r2SCAN gives the (100) surface of La2Mg4IrPd in Amm2 (ending in half a plane of Mg over Mg and LaIr and, on the other side, ending in half a plane of Mg over LaPd) a mean surface energy γ of 0.99 J/m² and an average tensile surface stress (τ_11 + τ_22)/2 of 0.9 N/m.
HSE06 predicts that Cu vacancy in Cu2HfTe2S in C2/m (site 4i at 0.29 0 0.58) has a trap level E_t − E_v (0/-1) of 0.02 eV and a trap depth E_c − E_t (0/-1) of 0.38 eV.